formula; space group; system; theory; remark; substitution energy E_sub [eV]
ordered CdS0.25Se0.5Te0.25; I-42m; substitutional I on the Se site, 1 in 8; MACE-MPA-0+D3(BJ) (machine-learned potential); -; 0.28
A15 Nb3Au; -; substitutional Rh on the Au site, 1 in 8; PET-MAD-S 1.6 (machine-learned potential); -; -0.75
Ta2CrB2 (tantalum chromium boride); P4/mbm; substitutional C on the B site, 1 in 12; DFT-PBEsol; -; 1.17
Ir2CoGa4; R-3m; Ru substituting for Ir, 1 in 8; DFT-HSE06; doubtful: it includes the strain energy of another functional's geometry; 0.78
delafossite PdCoO2; R-3m; Lu substituting for Pd, 1 in 7; DFT-HSE06; -; -3.77
AlNbCN; P3m1; Mo substituting for Nb (next to 1 C and 4 N), 1 in 12; optPBE-vdW; doubtful: it includes the strain energy of another functional's geometry; 1.25
niobium diselenide; P6_3/mmc; substitutional P on the Se site (site 2 of 2), 1 in 32; HSE06+D3(BJ); doubtful: the cells may differ in a second way, such as a distortion that only some of them made, so their differences needn't come from the stated change; 1.28
TiW2NbSe8; P-6m2; Mo substituting for W, 1 in 8; r2SCAN+rVV10; -; -0.46